Computed values

Calculations on MoCl6 (P-31m, trigonal) (0.5 GPa) with PET-OMat-S+D3(BJ) (machine-learned potential) yield a volume of 24.1 Å³ per atom.
With PBEsol+U, we obtain for H8Ni3P2O12 (P21/c, monoclinic) a volume of 8.1 Å³ per atom.